First-principles data

Task: estimate the HSE result for a Si vacancy near the SiO2/4H-SiC(11-20) interface (6.8 Å into the 4H-SiC from interface 1, at a site bonded to 4 C) (remark: one site in one model; the defect moves or rebonds away from this site; this method missed its lab check).
Answer: transition level above valence band of amorphous SiO2 (+1/0) 4.50 eV, transition level below conduction band of amorphous SiO2 (+1/0) 2.97 eV, transition level above valence band of 4H-SiC (0/-1) 2.14 eV, transition level below conduction band of 4H-SiC (0/-1) 0.99 eV, transition level above valence band of amorphous SiO2 (0/-1) 4.52 eV and transition level below conduction band of amorphous SiO2 (0/-1) 2.95 eV